{"compound": "gas-phase reaction GeH3(NHMe) → GeH2 + MeNH2", "method": "CCSD(T)//PBE0-D3(BJ)", "remark": "not checked against measurements", "activation enthalpy at 298 K (one step) [kJ/mol]": 227.1}
{"compound": "reaction Ru(PhEt)(chd)* + O* → Ru(PhEt)* + cyclo[CH(O)CH2CH2CHCHCH]* on Ru(0001) precovered with 7.5 O per nm²", "system": "1.59 nm² cell, PhEt: ethylbenzene, chd: 1,3-cyclohexadiene", "method": "harmonic transition-state theory on r2SCAN+rVV10//rev-vdW-DF2", "remark": "the same calculation in rev-vdW-DF2 missed its lab check on clean surfaces' barriers; only an estimate, as no saddle converged; may be too fast, as any rise to the separated fragments isn't counted", "log10 of the forward rate constant in s⁻¹ (200 °C, per site at unit coverages)": -12.7, "log10 of the forward rate constant in s⁻¹ (300 °C, per site at unit coverages)": -8.1, "log10 of the forward rate constant in s⁻¹ (400 °C, per site at unit coverages)": -4.8}
{"compound": "Ti replacing Si at a (110) twin boundary in NiSi (MnP-type)", "system": "solute coverage 1.47 atoms/nm²", "method": "r2SCAN + Landauer transport", "remark": "this method missed its lab check on pure metals' clean boundaries; may not be converged", "specific resistance added to the clean boundary's [fΩ m²]": 0.3, "specific resistance [fΩ m²]": 1.47, "mean electron reflection probability [%]": 47.1, "Landauer conductance per area [×10¹⁵ S/m²]": 0.3201}
{"compound": "w-aluminum nitride", "system": "pair made of a beryllium dopant on an aluminum site and an aluminum vacancy, net spin moment: 0 μB for charge 0, 1 μB for charge -1", "method": "DD-r2SCAN", "remark": "the spin is unsure; may be a broken-symmetry spin state; such values missed their lab check", "emission width at 0 K (electron capture at charge 0) [eV]": 0.42, "emission width at 0 K (hole capture at charge -1) [eV]": 0.57}